DFT results

compound  space group  system  theory  remark  result
Ca3Al3Sn2VO14  P321  -  DFT (r2SCAN)  -  ΔE_f -2.74 eV/atom
BaPb2Te2Se  Immm, No. 71  -  DFT (r2SCAN)  -  ΔE_f -1.09 eV/atom
Hf3TiP4  P3m1  -  DFT (r2SCAN)  -  D(E) averaged from about 0.2 eV below to about 0.2 eV above E_F 0.291 states/eV per atom
CuFeBr2I2  P1, No. 1  (010)-plane biaxial strain: +2%, cell clamped out of plane  hybrid DFT (HSE06)  doubtful  electron effective mass m* 8.37 m0